Computed values

PBEsol on HSE06 geometries predicts that Ti on Mg's site next to a vacancy of O in MgO (space group Fm-3m) (charge 0, spin 1, about C4v symmetry, nucleus: Mg with 5 O at 2.09 to 2.11 Å, 4.08 Å from the atom with the most spin) (remark: the isotropic part lacks core polarization) has a ²⁵Mg isotropic hyperfine coupling constant of 3.85 MHz and an anisotropic ²⁵Mg hyperfine coupling constant b (A∥ = a + 2b) of 0.11 MHz.